First-principles data

Formula & Space group & Method & Result \\
\hline
SrMgTiO$_{4}$ & Cmc2$_{1}$ & r2SCAN meta-GGA & ρ$_{calc}$ 4.63 g/cc; formation energy with respect to competing phases 163 meV atom⁻¹; cohesive energy E$_{c}$ 5.95 eV per atom \\
RbNbF$_{3}$ & Pm$\bar{3}$m & r2SCAN meta-GGA & computed energy gap 0.97 eV \\